When the bound F–vacancy pair, with the vacancy on the Ti site, in TiAlN2 (I4_1/amd) (F next to 2 Ti and 5 N and 1 Al, one Al atom moved from its own site to a site of Ti, including the vacancy's formation, F taken from F2 gas, removed Ti referred to the pure element) is calculated with RPBE on rescaled r2SCAN geometries (remark: not checked against measurements), the dissolution energy neglecting zero-point vibrations is 2.93 eV and the solution energy E_sol with r²SCAN ZPE is 2.98 eV.

We ran ωB97M-V/C-PCM//B3LYP-D4 on the aqueous cleavage of the Ge-Sn bond of GeH2(OH)-SnH3 (a cluster model of GeSn) by water (3 further explicit waters, in pure water, direct path with no adduct) (remark: this method missed its lab check; the change with temperature is unreliable) and found that its log10 of the Eyring rate constant per bond (s⁻¹) in pure water at 80 °C is -6.8 and its log10 of the Eyring rate constant per bond (s⁻¹) in pure water at 160 °C is -4.7.

We ran rev-vdW-DF2 on Al(CH3)3 on the Al/Co-terminated (110) surface of CoAl (remark: some starts fell apart, so it may be short-lived) and found that its zero-point energy change on adsorption (ΔZPE) is 0.05 eV, its adsorbate net charge from Bader charge analysis is 0.04 e, its work function change upon adsorption at one adsorbate per 0.91 nm² is -0.71 eV and its highest-frequency harmonic mode of the adsorbate is 3005 cm⁻¹.

When In-site Ge with added H close to the a-HfO2/a-In3GaZn2O8 interface (depth in a-In3GaZn2O8 = 3.3 Å, relative to interface 1) is calculated with HSE06 (remark: one site in one model; this method missed its lab check), the a_iso (73Ge, atom with the most spin, q = +1) is -621.1 MHz.

When YAu2 (I4/mmm) is calculated with r2SCAN with spin–orbit coupling (remark: not checked against measurements), the ballistic-limit conductance per cross-sectional area, current crossing the (001) plane is 0.468 ×10¹⁵ S/m², the ballistic-limit conductance per cross-sectional area, current crossing the (100) plane is 0.432 ×10¹⁵ S/m², the ballistic-limit conductance per cross-sectional area, current crossing the (110) plane is 0.447 ×10¹⁵ S/m², the ballistic-limit conductance per cross-sectional area, current crossing the (101) plane is 0.450 ×10¹⁵ S/m², the ballistic-limit conductance per cross-sectional area, current crossing the (111) plane is 0.454 ×10¹⁵ S/m² and the direction-averaged specific Sharvin conductance is 0.462 ×10¹⁵ S/m².

We ran r2SCAN ΔSCF on a Zn atom (with a share of the trapped electrons; neighbours O at 1.89 and 1.94 Å; nearest metal Ga at 2.54 Å; 1.62 Å from the defect) at an O vacancy (charge 0; the missing O was bonded to 2 Ga and 1 Zn; nearest metals Zn at 1.6 Å, Ga at 1.8 Å, Ga at 1.8 Å, Zn at 3.2 Å and In at 3.4 Å) in amorphous InGaZnO4 (cooled at 270 K/ps) (remark: not checked against measurements; a learned potential made the glass) and found that its XPS chemical shift ΔEb of the Zn 2p level relative to its mean in the defect-free film is 0.93 eV.

When the reaction Al (adatom) + Si (top layer) → Al (top layer) + Si (adatom) (an adatom's exchange into the top layer) on clean Si(001)-(2×1) under +1.5% biaxial strain (2.44 nm² simulation cell) is calculated with transition-state theory on HSE06-D3(BJ)//r2SCAN+rVV10 (remark: not checked against measurements; a bare dimer is flat rather than buckled in some state; a higher saddle may lie on the way; its electronic state is in doubt; on this stretched face a flat dimer may be lower), the log k (base 10, s⁻¹), 400 °C is 5.1, the log k (base 10, s⁻¹), 600 °C is 6.9, the log k (base 10, s⁻¹), 800 °C is 8.0 and the log k (base 10, s⁻¹), 1000 °C is 8.8.

When the aqueous equilibrium [Cu(H2O)6]²⁺ + CH3O3S⁻ ⇌ [Cu(CH3O3S)(H2O)5]⁺ + H2O (ligand, in any protonation state: methanesulfonate) is calculated with LC-ωPBE-D3(BJ)/SMD//B3LYP-D4 with no outer waters (remark: the same calculation in ωB97M-V/SMD missed its lab check; the method's mean absolute error on like measurements is 8.8 log units), the log10 K_assoc at T = 25 °C is 2.7.